DFT results

optB88-vdW//rev-vdW-DF2 gives SiH₂* → SiH* + H* on W(110) (remark: the same calculation in rev-vdW-DF2 missed its lab check) an activation energy (Ea) relative to the adsorbed reactant state of 0.04 eV. r2SCAN+rVV10 gives the band of the rock of CH3 bonded to C (mixed with the C-C stretch of CH3 bonded to C; the lower in wavenumber of 2 such; one mode per cell) at the reacting site after the step OH* + EtSH → SEt* + H2O on hydroxyl-terminated monoclinic HfO₂(1̄11) with 2.3 terminal and 2.3 bridged OH per nm² (1.3 nm² cell) (remark: not checked against measurements; the product may have lower forms) an infrared band strength per cell for out-of-plane polarisation of 0.6 km/mol. HSE06+D3(BJ)//r2SCAN+rVV10 predicts that the AlN(101̄0)-supported Ni_4 cluster (bare support) (lowest form found, unreacted with the surface) (remark: the same calculation in r2SCAN+rVV10 missed its lab check; the flat form isn't level) has an island binding energy per atom with respect to well-separated adatoms (> 0 if bound) of 0.53 eV, an E_bind per atom, free-atom reference (positive = stable) of 3.02 eV and a fragmentation energy into adsorbed clusters of 2 and 2 atoms of -0.01 eV. r2SCAN on HSE06 geometries predicts that As_Si–Cᵢ in 4H-SiC (4H polytype, charge 0, spin 1/2, on the hexagonal site of Si, about Cs symmetry, nucleus: C with 1 C at 1.40 Å, 1 As at 1.77 Å and 3 Si at 1.98 to 2.22 Å, part of the defect and with the most spin) (remark: in a test radical the isotropic part was over 25% off the all-electron value) has a carbon-13 contact hyperfine coupling of 80.6 MHz and an axial component b of the carbon-13 hyperfine tensor (A∥ = a + 2b) of 47.9 MHz. ωB97M-V//PBE0-D3(BJ) gives the gas-phase reaction Y(OiPr)3 + NH3 → Y(NH2)(OiPr)2 + iPrOH (remark: not checked against measurements; the saddle lies below the separated products; the reactants first form a complex; the barrier from the reactants' complex may be much higher) a HTS − ΣH(separated reactants) at 298 K, one step of -30.2 kJ mol⁻¹, a one-step Gibbs free energy barrier at 298 K and 1 bar relative to the separated reactants of 23 kJ mol⁻¹, a one-step Gibbs free energy barrier at 500 K and 1 bar relative to the separated reactants of 60 kJ mol⁻¹ and a one-step Gibbs free energy barrier at 700 K and 1 bar relative to the separated reactants of 97 kJ mol⁻¹. r2SCAN ΔSCF on r2SCAN+rVV10 geometries predicts that a surface Mo atom (bonded to 10 Mo, and to 2 C and W of the adsorbate; 0.1 Å above the adsorbate-free surface's top heavy atom) beside the adsorbed product of the step W(CO)6 → W(CO)5* + CO* on clean Mo(110) surface (coverage 0.89 per nm²) (remark: its lab check passed, but had no case like this; the product may have lower forms) has a Mo 3d5/2 core-level binding energy (CLBE, Fermi-level reference, aligned to one measured peak) of 227.83 eV, a Mo 3d5/2 core-level shift with respect to the substrate line of -0.06 eV, an initial-state Mo 3d5/2 chemical shift referenced to the substrate signal of -0.06 eV and a screening component of the substrate-referenced molybdenum 3d5/2 binding-energy shift of 0.00 eV. r²SCAN predicts that an In atom (with a share of the trapped electrons; neighbours O at 2.12, 2.18, 2.26 and 2.31 Å; nearest metal In at 2.84 Å; 2.08 Å from the defect) at an O vacancy (charge 0; the missing O was bonded to 2 In, 1 Ga and 1 Zn; nearest metals In at 2.0 Å, In at 2.1 Å, Ga at 2.4 Å, Zn at 2.4 Å and In at 3.2 Å) in a-InGaZnO₄ (remark: not checked against measurements; a learned potential made the glass; with the core hole its sign may differ) has an initial-state In 1s binding energy relative to the average for indium in the defect-free film of 0.18 eV and an initial-state ΔBE(In 1s) vs. the same atom without the defect of 0.31 eV. r²SCAN gives an O atom (neighbours Zn at 1.99 Å (which has 4 O), In at 2.06 Å (4 O), In at 2.18 Å (5 O), In at 2.44 Å (5 O); 2.7 Å from the defect) at an O vacancy (charge 0; the missing O was bonded to 2 In and 1 Zn; nearest metals Zn at 1.6 Å, In at 1.9 Å, In at 2.3 Å, Zn at 2.7 Å and Zn at 3.1 Å) in amorphous In-Zn oxide (In:Zn = 1:3) (remark: not checked against measurements; a learned potential made the glass; it may ionize in a larger cell; with the core hole its sign may differ) an initial-state O 1s binding energy relative to the average for oxygen in the defect-free film of 0.05 eV and an initial-state ΔBE(O 1s) vs. the same atom without the defect of 0.30 eV. ωB97M-V//r2SCAN+rVV10 predicts that the reaction ZrH2* + 2 F* → Zr vacancy + ZrH2F2(g) at a top Zr atom (originally bonded to 6 F) on β-ZrF₄ (100) surface (1.54 nm² cell) (remark: not checked against measurements) has a desorption energy of the etching product of 3.50 eV. r2SCAN with semicore states predicts that an O atom (bonded to 1 In and 3 Zn at 1.95 to 2.12 Å) in amorphous In-Ga-Zn oxide (In:Ga:Zn = 1:1:4) (defect-free, quenched sample 4) (remark: such values missed their lab check; a learned potential made the glass) has a C_Q(¹⁷O) of 1.25 MHz. RPBE//rev-vdW-DF2 gives the reaction cyclo[SiSiSi]* → SiSiSi* on Ru(0001) (remark: not checked against measurements; an adsorbate's atoms are at most weakly bonded to each other) a ΔEr (each adsorbed species calculated separately) of 0.28 eV. r²SCAN predicts that planar-constrained hexagonal h-AlN with 8.33% of the cations replaced by Ca and 8.33% by Ge (stress-free, one quasi-random Al40Ca4Ge4N48 cell) (remark: not checked against measurements) has a cell length a of 3.356 Å and a c lattice parameter of 4.230 Å. optB88-vdW//rev-vdW-DF2 gives HCl* → Cl* + H* on Si-terminated tetragonal MoSi₂(112) with 9.7 preadsorbed F atoms per nm² (1.24 nm² cell) (remark: the same calculation in rev-vdW-DF2 missed its lab check on clean surfaces' barriers; the surface itself rearranges; may include a further rebuilding of the surface) an activation energy (Ea) relative to the adsorbed reactant state of 0.64 eV and an ETS(covered) − ETS(clean), both relative to the gas phase of 0.33 eV. r²SCAN gives an O vacancy with added F near the interface of Al2O3 on GaN(0001) (0.8 Å into the amorphous Al2O3 from interface 1, the Ga face, (0001), of GaN against Al2O3) (remark: one site in one model; shallow levels aren't counted) a defect charge q stable over the whole GaN bandgap of 1 e. PBEsol on r2SCAN geometries gives Cd solute atom at an Rh lattice site, coherent TB on (111), in Rh (Fm3̄m) (remark: not checked against measurements) a segregation energy at the site closest to the fault plane (negative = bound) of -0.071 eV. Measurements on Ga2O3 (R-3c) find a = 4.983, c = 13.423 Å (α, corundum). r²SCAN predicts that α-Ga₂O₃ has a cell length a of 4.996 Å and a unit-cell parameter c of 13.465 Å.